Computed values

Crystal; Space group; Functional; Remark; Highest zone-center phonon frequency [cm⁻¹]
rock-salt ScSe; Fm3̄m; MACE-MPA-0 (machine-learned potential); without LO-TO splitting; 193